Ba3MoO6 [R-3], electrons by r²SCAN + spin-orbit coupling -> Seebeck coefficient S at T = 900 K and doping concentration 1e+18 cm⁻³ -760 μV K⁻¹, Seebeck coefficient S at T = 900 K and doping concentration 1e+19 cm⁻³ -562 μV K⁻¹, Seebeck coefficient S at T = 900 K and doping concentration 1e+20 cm⁻³ -364 μV K⁻¹, Seebeck coefficient S at T = 900 K and doping concentration 1e+21 cm⁻³ -172 μV K⁻¹
marcasite-type FeSe2 [Pnnm] by r²SCAN + spin-orbit coupling (remark: The undoped crystal's own electrons and holes change the coefficient by 10 μV/K or more up to 10¹⁸ per cm³ at 600 K and up to 10¹⁹ at 900 K, and the second set's often at heavier doping and lower temperature too. Those values hang on the gap, and on giving electrons and holes the same relaxation time. r2SCAN usually makes a gap too narrow) -> undoped Seebeck coefficient at 600 K 81 μV K⁻¹, undoped Seebeck coefficient at 900 K -63 μV K⁻¹
Cs2Cd(SeO3)2 [R-3m], holes by r²SCAN + spin-orbit coupling (remark: The holes are so heavy that they may hop rather than move in bands, which the calculation assumes) -> Seebeck coefficient S at T = 900 K and doping concentration 1e+18 cm⁻³ 890 μV K⁻¹, Seebeck coefficient S at T = 900 K and doping concentration 1e+19 cm⁻³ 692 μV K⁻¹, Seebeck coefficient S at T = 900 K and doping concentration 1e+20 cm⁻³ 493 μV K⁻¹, Seebeck coefficient S at T = 900 K and doping concentration 1e+21 cm⁻³ 293 μV K⁻¹
monoclinic LiMgAl3H12 [P21/c, monoclinic] by r2SCAN meta-GGA (remark: without LO-TO splitting) -> highest-frequency Γ mode without LO–TO splitting 2021 cm^-1